Benchmark for ThCl4 (I41/a)

### Density
| source | value | notes |
|---|---|---|
| DFT-HSE06 | 4.475 g/cm³ | calculated |
| DFT-r2SCAN | 4.54 g/cm³ | calculated |
| r2SCAN+rVV10 | 4.71 g/cm³ | calculated |
| r2SCAN+D4 | 4.64 g/cm³ | calculated |
| lab | 4.64 g/cm³ | tetragonal |

### Lattice constant c
| source | value | notes |
|---|---|---|
| DFT-HSE06 | 12.88 Å | calculated |
| lab | 12.924 Å | α (tetragonal) |

### Lattice constant a
| source | value | notes |
|---|---|---|
| DFT-HSE06 | 6.563 Å | calculated |
| lab | 6.408 Å | α (tetragonal) |

### Formation energy
| source | value | notes |
|---|---|---|
| PET-OMat-S (machine-learned potential) | -2.392 eV/atom | calculated |
| DFT-r2SCAN | -2.521 eV/atom | calculated |
| r2SCAN+rVV10 | -2.589 eV/atom | calculated |
| DFT-PBEsol | -2.258 eV/atom | calculated |
| r2SCAN+D4 | -2.58 eV/atom | calculated |
| DFT-HSE06 | -2.37 eV/atom | calculated |
| r2SCAN+SOC | -2.522 eV/atom | calculated |
| lab | -1186.8 kJ/mol, or -2.4601 eV/atom | formation enthalpy, tetragonal, 298 K |